Compound; Space group; Method; Result
Ca3MgGe2O8; P2_1/c, no. 14; DFT (r2SCAN); bulk modulus 97 GPa
BiSbTe3; P2/m; r2SCAN+rVV10; "barrier to sliding 2.62 meV/Å²; barrier to sliding, at the harder gap if there are two 2.62 meV/Å²"
Cd4Al6O12Te; I-43m; r2SCAN+rVV10; "density 4.31 g/cm³; energy above competing phases 22 meV/atom; cohesive energy 5.36 eV/atom"
V6AlSn; Pm-3; DFT (r2SCAN); "shear modulus 67 GPa; Young's modulus 170 GPa"